First-principles data

DFT-r2SCAN gives In6Se2S5 (P-1, #2) a magnetization M of 0.00 μB per atom.
DFT-r2SCAN predicts that Fe2Co (P-3m1, #164) has a maximum local magnetic moment of 3.02 μB, a spontaneous magnetization of 2.48 T, an absolute value of the spin polarization at E_F of 2 % and an energy of the lowest non-ferromagnetic order relative to the ferromagnetic state of 157 meV per magnetic atom. Measurements on Fe2Co (phase not stated) find a saturation magnetisation of 2.43 T (298 K, saturation induction, approximate composition).
DFT-r2SCAN predicts that Sr4PbTe5 (R-3m, #166) (carriers: holes, per-atom: 0.1) has a SC transition temperature (r2SCAN, hole-doped, 0.1 h⁺/atom) of 0.0 K, an anisotropic T_c at a doping of 0.1 holes per atom (r2SCAN) of 0.4 K, an e-ph coupling parameter for 0.1 doped holes per atom using the r²SCAN functional of 0.33 and a r2SCAN logarithmically averaged phonon energy ħω_log at a doping of 0.1 holes per atom of 7.4 meV.
DFT-r2SCAN predicts that the (102) surface of ReOsAl (I4mm) has a surface energy of 2.78 J m⁻².
DFT-r2SCAN predicts that a (0 0 1) slab of TaCuSi (I4/mmm, #139) has a surface energy of 2.05 J m⁻².
r2SCAN+U gives Ba7Ca2Mn5O20 (Amm2) (remark: the magnetic order is undecided) a magnetization M of 0.00 μB per atom.
r2SCAN+U gives trirutile-type nickel tantalate a modulus of elasticity in shear of 95 GPa and a Young's modulus of 249 GPa.
DFT-r2SCAN gives ScSi3C3 (C2/m, #12) a modulus of elasticity in shear of 143 GPa and a Young's modulus of 339 GPa.
r2SCAN+U predicts that LaMoO3 (Pnma, #62) has a volume per atom of 13.5 Å³ per atom.
r2SCAN+rVV10 gives CdAs (Pbca) a bulk modulus B_0 of 62 GPa.
Boltzmann equation in r2SCAN+rVV10 predicts that MnGa2GeN4 (I-42m, #121) (temperature: 300) (remark: without scattering by spins) has a direction-averaged lattice thermal conductivity κ_L at room temperature from dispersion-corrected r2SCAN of 91.8 W/mK, a κ_lat along the lowest-conductivity axis (T = 300 K, BTE, r²SCAN) of 89.92 W/mK and a ratio of κ_L in the most conductive direction to that in the least conductive at room temperature (Boltzmann transport, r²SCAN) of 1.06.
DFT-r2SCAN predicts that aluminum sulfide (Cc, #9) has an ε_∞ (r2SCAN) of 4.48.
DFT-r2SCAN predicts that CaSb2O4 (C2/m, #12) has a calculated electronic band gap of 3.12 eV.
DFT-r2SCAN gives LiBePS4 (I-4) a bulk modulus B_0 of 40 GPa.
HSE06+D3 gives GeTe2Se2S6O18F6 (P-1, #2) a formation energy of -1.32 eV per atom.
DFT-r2SCAN gives MgGa2SiAs4 (Pmn21, #31) a r2SCAN electron-phonon coupling constant λ at a doping of 0.1 electrons per atom of 0.90, an Allen-Dynes logarithmic average frequency ω_ln for n-type doping of 0.1 carriers per atom, calculated with r2SCAN of 9.0 meV, a superconducting critical temperature T_c at an electron doping of 0.1 per atom (anisotropic theory, r2SCAN) of 5.7 K and a r2SCAN superconducting T_c for n-type doping of 0.1 electrons/atom of 5.7 K.
HSE06, of the electrons alone, at long wavelengths gives Bi2Ge2O7 (Fd-3m) an optical anisotropy Δn of 0.000 and a n of 2.286.
DFT-r2SCAN predicts that RbTlAl2O4 (Pbca, #61) has a formation energy of -2.56 eV per atom.
r2SCAN, for the best-conducting or the mean polarisation predicts that Sr2RhCd (Fm-3m, #225) (remark: above a zero of ε1 at 4.10 eV that is too damped to count) has a ħω_p of the lowest plasmon (most conductive polarisation or polarisation average) of 8.67 eV.
DFT-r2SCAN gives Ag2PbTe2 (P-3m1, #164) a bulk modulus B_0 of 48 GPa.
rev-vdW-DF2 predicts that nitrogen trifluoride (I-43m, #217) has a magnetization M of 0.00 μB per atom.
DFT-r2SCAN gives α-zinc phosphide (P42/nmc, #137) a magnetization M of 0.00 μB per atom.
DFT-r2SCAN gives a (1 0 3) slab of In2GeTe3 (Immm, #71) a surface energy of 0.21 J m⁻².
DFT-r2SCAN gives the (210) surface of Dy3PbC (Pm-3m) a workfunction of 3.23 eV.
DFT-r2SCAN gives NiPt3H2 (R-3m, #166) (remark: the magnetic order is undecided) a maximum local magnetic moment of 0.17 μB, a spontaneous magnetization of 0.07 T, an absolute value of the spin polarization at E_F of 8 % and an energy of the lowest non-ferromagnetic order relative to the ferromagnetic state of 1 meV per magnetic atom.
Meep, on r2SCAN+rVV10 with the gap of G0W0@r2SCAN predicts that Sb4O4BrF3 (Pc, #7) (gap: G0W0, wavelength: 193, period: 100, width: 30, height: 150) has a wire-grid PER at 193 nm of 35.8 dB and a TM transmittance of the wire-grid polarizer at 193 nm of 24 %.
DFT-r2SCAN predicts that MgAu2O3 (P6322, #182) has a magnetization M of 0.00 μB per atom.
DFT-HSE06 predicts that AlMoF6 (R-3, #148) (temperature: 300) has a Γ_4ph/Γ_total of heat-carrying modes (300 K, BTE, HSE06) of 12.2 % and a mean free path above which phonons carry half of the heat at room temperature (Boltzmann transport, HSE06) of 15.8 nm.
r2SCAN+U gives K3Li2Cu3Ti4O12 (C2/m, #12) a formation energy of -2.39 eV per atom.
DFT-r2SCAN predicts that Li6Pd5As (P2/m) has a magnetization M of 0.00 μB per atom.
DFT-r2SCAN predicts that PdPb3Bi2 (P4/mmm, #123) has a superconducting gap variation over the Fermi surface (r2SCAN) of 30 %, a ξ_clean (r²SCAN) of 77 nm, a λ_L (clean limit, r2SCAN) of 47 nm, a λ⟨ω²⟩ (r2SCAN) of 45 meV² and a logarithmic average phonon frequency ω_log in r2SCAN of 4.4 meV.
r2SCAN+rVV10 predicts that ordered CdIn3SnAs0.5P4.5 (C2, #5) has a bulk modulus B_0 of 68 GPa.